Sc2NiSi3 [Fmmm]; r2SCAN meta-GGA; B0: 118 GPa